compound, space group, theory, states at Fermi level with spin-orbit coupling [per eV per atom]
BaGa2Bi2, I4/mmm, r²SCAN+rVV10, 0.37
Hf6PtBi2, P-62m, r²SCAN, 0.51